DFT results

HSE06 run on Tl2TeCl4Br2 in I4/m finished: D_calc = 4.750 g/cm³, ⟨dNN⟩ = 2.763 Å, lattice parameter a = 7.324 Å, lattice constant c = 10.92 Å, nearest-neighbor distance averaged over Br atoms = 2.710 Å
PBEsol run on Sn2Fe3Mn3 in Pm, No. 6 finished: D_calc = 8.988 g/cm³, ⟨dNN⟩ = 2.485 Å, lattice parameter a = 5.366 Å, b-axis lattice constant = 4.208 Å, lattice constant c = 5.367 Å, lattice parameter β (conventional cell) = 119.7 deg
PBEsol run on PbSn5Se5S in Cm finished: D_calc = 6.490 g/cm³, ⟨dNN⟩ = 2.925 Å, lattice parameter a = 7.271 Å, b-axis lattice constant = 12.60 Å, lattice constant c = 7.273 Å, lattice parameter β (conventional cell) = 109.5 deg
r²SCAN+D3(BJ) run on MoNb2ZrS8 in Pmm2, No. 25 finished: D_calc = 4.381 g/cm³, ⟨dNN⟩ = 2.459 Å, lattice parameter a = 3.345 Å, b-axis lattice constant = 12.24 Å, lattice constant c = 5.827 Å, average distance from Nb to its 6 nearest neighbors = 2.475 Å
r2SCAN run on Ag2CuAu in P4/mmm, No. 123 finished: D_calc = 12.40 g/cm³, ⟨dNN⟩ = 2.795 Å, average distance from Cu to its 12 nearest neighbors = 2.826 Å, average distance from Ag to its 12 nearest neighbors = 2.826 Å
PBEsol run on NiFeZr5Hf in Fmm2, No. 42 finished: D_calc = 8.322 g/cm³, ⟨dNN⟩ = 2.824 Å, average distance from Hf to its 4 nearest neighbors = 3.086 Å, average distance from Zr to its 4 nearest neighbors = 2.808 Å
r2SCAN run on AuAg3La6 in Amm2, No. 38 finished: D_calc = 7.661 g/cm³, ⟨dNN⟩ = 3.250 Å, lattice parameter a = 5.402 Å, b-axis lattice constant = 5.408 Å, lattice constant c = 20.09 Å, average distance from Au to its 8 nearest neighbors = 3.267 Å
PBEsol run on HfZn2GeO6 in R3, No. 146 finished: D_calc = 7.457 g/cm³, ⟨dNN⟩ = 1.951 Å, lattice parameter a = 5.169 Å, lattice constant c = 13.80 Å, average distance from Ge to its 6 nearest neighbors = 1.927 Å, average distance from Hf to its 6 nearest neighbors = 2.079 Å